DFT results

## Co₃Pt (Pm3̄m)
EAM (force field) results
lowest optical phonon at the zone centre (negative if imaginary): 150.4 cm⁻¹

## Sc₅Al₂N₇ (C2/m)
DFT (LDA) results
remark: doubtful: it includes the strain energy of another functional's geometry
formation energy: -2.01 eV/atom

## SnAsGe2 (Pmm2), at 4 GPa
DFT-PBEsol results
mean Fermi velocity: 9.728 10⁵ m/s

## MgLa₂O₄ (I4/mmm)
DFT-PBEsol results
volume: 13.3 Å³/atom